Simulation summary

Formula & Symmetry & Method & Remark & Mixing energy relative to Sr$_3$FeSn$_2$O$_9$ and Ba$_3$FeSn$_2$O$_9$ in the P-3m1 structure [meV/atom] \\
\hline
BaFeO$_9$Sn$_2$Sr$_2$ & P-3m1 & HSE06 & doubtful: the cell and its end members may not have kept one structure & 0.969 \\